Computed values

- monoclinic NaAlSe2 [C2/c], iodine-for-selenium substitution, 1 in 16: rMS-RPBEl computed widest gap in the density of states around EF 2.309 eV, computed gap between the highest occupied and lowest unoccupied levels 0.543 eV